First-principles data

* hexagonal SrCo$_3$Ga$_2$ in No. 191, on the lattice of SrIr3Ga2: PBEsol+DMFT largest screened d-shell local moment in the paramagnetic phase 0.808 Bohr magnetons, maximum instantaneous local moment of a d shell 1.546 Bohr magnetons, quasiparticle mass enhancement factor m*/m$_b$ 2.989
* FeRuPt2 in P4/mmm: PBEsol+DMFT largest screened d-shell local moment in the paramagnetic phase 2.439 Bohr magnetons, maximum instantaneous local moment of a d shell 2.732 Bohr magnetons
* tetragonal Nb$_2$RuAg in No. 123: PBEsol+DMFT largest screened d-shell local moment in the paramagnetic phase 0.125 Bohr magnetons, maximum instantaneous local moment of a d shell 1.743 Bohr magnetons, quasiparticle mass enhancement factor m*/m$_b$ 1.144
* tetragonal VW$_2$ in No. 139, +4.5% shear strain between [001] and [110]: PBEsol+DMFT largest screened d-shell local moment in the paramagnetic phase 0.071 Bohr magnetons, maximum instantaneous local moment of a d shell 1.780 Bohr magnetons, quasiparticle mass enhancement factor m*/m$_b$ 1.079
* orthorhombic MnFeCoSn in No. 47: PBEsol+DMFT largest screened d-shell local moment in the paramagnetic phase 3.119 Bohr magnetons, maximum instantaneous local moment of a d shell 3.361 Bohr magnetons
* tetragonal Mg$_2$Sc$_2$Pd in No. 139: PBEsol+DMFT largest screened d-shell local moment in the paramagnetic phase 0.021 Bohr magnetons, maximum instantaneous local moment of a d shell 0.749 Bohr magnetons, quasiparticle mass enhancement factor m*/m$_b$ 1.003
* Ta4V2N3 in C2/m: PBEsol+DMFT largest screened d-shell local moment in the paramagnetic phase 0.263 Bohr magnetons, maximum instantaneous local moment of a d shell 1.829 Bohr magnetons, quasiparticle mass enhancement factor m*/m$_b$ 1.249
* monoclinic NiCu$_5$ in No. 10: PBEsol+DMFT largest screened d-shell local moment in the paramagnetic phase 0.152 Bohr magnetons, maximum instantaneous local moment of a d shell 0.976 Bohr magnetons, quasiparticle mass enhancement factor m*/m$_b$ 1.337